First-principles data

* zircon-type ytterbium phosphate: optB86b-vdW net magnetization 0.2 μB/atom
* cubic gadolinium oxide: revPBE+D3 net magnetization 0.0 μB/atom
* Bi3FeMo2O12 (C2/c): GGA-PBEsol (remark: in its own antiferromagnetic order) net magnetization 0.0 μB/atom
* hexagonal cerium(III) oxide: HSE06+D3 (remark: in its own antiferromagnetic order) net magnetization 0.0 μB/atom